formula; symmetry; functional; result; expt.
Al4 C4 Si1; I-42m, tetragonal; DFT (r2SCAN); "calculated density 2.95 g cm⁻³; formation energy ΔE_cp relative to the most competing phases 184 meV atom⁻¹; cohesion energy 5.55 eV atom⁻¹"; Al4 C4 Si1 (hexagonal, P63mc): density = 3.03 g/cm³
KPt; Pm-3m; DFT (r2SCAN); "calculated density 7.99 g cm⁻³; formation energy ΔE_cp relative to the most competing phases 832 meV atom⁻¹; cohesion energy 2.69 eV atom⁻¹; density of states at the Fermi energy 0.47 per eV per atom"; -
Al3 Ga1 Te6; P1, triclinic; r2SCAN+rVV10; "calculated density 4.79 g cm⁻³; formation energy ΔE_cp relative to the most competing phases 7 meV atom⁻¹; cohesion energy 3.41 eV atom⁻¹"; -
Al3 Mo4 O20 U1; P-1, triclinic; r2SCAN+U; "calculated density 4.14 g cm⁻³; formation energy ΔE_cp relative to the most competing phases 117 meV atom⁻¹"; -